NbPt2SSe5 (P3m1) / MS0 / mean density of states in a window of roughly ±0.2 eV centred on E_F 0.261 states/eV per atom
Si4GeSn3 (Pmm2), at 1 GPa / DFT-PBEsol / V/N 24.9 Å³ per atom
CaMgSbCl (R-3m), at the lattice parameters of CaMgAsCl / PET-OMAD-S+D3(BJ) (machine-learned potential) (remark: doubtful: it relaxed to a cell whose proportions differ from the given one's by over 8%) / lowest ω_opt(Γ) (< 0 if imaginary) 76.83 cm-1
InGa5BAs7 (R3m) / r2SCAN+rVV10 / formation enthalpy -0.26 eV atom⁻¹
TiSi3C4 (P-4m2) / GFN1-xTB (tight binding) / bulk elastic modulus 185 GPa
ordered AlW0.5Mo0.5 (P4mm) / DFT-PBEsol / c13 135.0 GPa / c33 281.9 GPa / c44 138.1 GPa / free-carrier plasma energy averaged over all directions 4.462 eV / basal-plane Drude plasma energy ħω_p 4.897 eV / c-axis Drude plasma frequency 3.430 eV
LaHfC (Pmmn) / HSE12s / mean density of states in a window of roughly ±0.2 eV centred on E_F 0.754 states/eV per atom
SnH3Cl (Cmc21), at 4 GPa / HSE06+D3 / theoretical band-gap energy 5.45 eV
TiAuGa (F-43m) / DFT (LDA) (remark: without LO-TO splitting) / highest-frequency Γ mode without LO–TO splitting 239 cm-1
CsRbAg2S2 (P4mm) / DFT-HSE06 / V/N 27.4 Å³ per atom
MgZn2Sb2 (C2/m) / DFT-PBEsol / unit cell dimension a 7.441 Å / lattice constant b 4.298 Å / c-axis length 7.181 Å / density 5.764 g cm⁻³ / mean distance to the closest neighbouring atom 2.758 Å / mean interatomic distance between antimony and its 7 nearest neighbouring atoms 2.834 Å
ordered Ga0.2Al0.8N (R3m), at 8 GPa / PET-OMat-S (machine-learned potential) / V/N 10.5 Å³ per atom